Computed values

HSE06 run on YSc2InN (P2/m) finished: density of states within about 0.4 eV of the Fermi level = 0.402 states/eV per atom
r2SCAN+D3(BJ)-ATM run on VGe₂ (112̄0) surface (P6₂22), film 6.3 angstroms in thickness finished: density of states within about 0.2 eV of the Fermi level = 0.570 states/eV per atom
LDA run on Ti2RuAl3 (P63/mmc), neutral Al vacancy, 36-atom cell, from the pure elements (remark: doubtful: it includes the strain energy of another functional's geometry) finished: defect formation energy = 2.5 eV
r2SCAN run on Ta₂O₅ (Cmmm), neutral Tiᵢ defect, vs. pure elements, 28 atoms/cell finished: defect formation energy = 0.5 eV
MGGAC run on CdAt₂ (R3̄m), atomically thin sheet, 3-layer stack finished: electron affinity = 3.7 eV
r2SCAN run on RbSnTe₂S (P1̄) finished: energy of formation = -0.7 eV per atom
r2SCAN run on Sr₅Mg (101̄0) surface (R32), film 8.1 angstroms in thickness (remark: doubtful: it includes the strain energy of another functional's geometry) finished: surface energy = 0.4 J/m²
GW (G₀W₀@r2SCAN) run on Rb₂ZrBr₆ (111) surface (Fm3̄m), film 12.3 angstroms in thickness finished: calculated band gap = 5.8 eV
PBEsol+D3(BJ) run on HgIn2S4 (I41/amd), neutral In vacancy, 28-atom cell (remark: doubtful: the moment doesn't fit the electron count, so bands are partly filled on this k-mesh) finished: net spin moment of the cell = 1.3 μB, largest spin moment on one atom = 0.138 μB
PET-OMat-S (machine-learned potential) run on IrPt₄Pd₃ (I4/mmm) finished: volume = 15 Å³ per atom
PBEsol run on GdCuOSe (P4/nmm), I_{Se} defect, substitution level 1/8 (remark: doubtful) finished: net spin moment of the cell = 55.76 μB, largest spin moment on one atom = 6.821 μB
r2SCAN+SOC run on Ag₂CuSbSe₄ (100) surface (I4̄2m), film 14.3 angstroms in thickness finished: density of states within about 0.2 eV of the Fermi level = 0.390 states/eV per atom